Calculated properties

According to r²SCAN+rVV10, Ag2AsCuSe4 (I-42m) has a formation energy from the elements of -0.1 eV/atom.